Computed values

compound & symmetry & functional & bulk modulus [GPa] \\
\hline
triclinic Sn$_8$Zn$_{16}$CuSi$_8$P$_{31}$ & No. 1 & DFT (r2SCAN) & 78 \\